Y2SbTe2S in P-3m1 by LDA => density of states within about 0.2 eV of the Fermi level 0.561 states/eV per atom